First-principles data

When a neutral Ni vacancy (4-fold site) in ScNi3B2 [Imma, #74] (36-atom cell) is calculated with r²SCAN, the average outward displacement of the defect's nearest neighbors is -0.069 Å and the largest host-atom relaxation distance is 0.154 Å.